Calculated properties

InZnNi4Tm2 (Pmm2, No. 25) | DFT (PBEsol) (remark: 4f levels left out) | calculated band gap: 0.00 eV
IrThSi<sub>3</sub>(110) surface (I4mm) | r²SCAN+rVV10 | surface energy: 1.71 J/m2
LaRu2Si2 (I4/mmm) | r²SCAN+rVV10 | formation energy: -0.94 eV/atom
Ta<sub>4</sub>N<sub>5</sub> (I4/m), compare: mixture | RPBE against the same mixture | energy in RPBE above the mixture of its competing phases: 42 meV per atom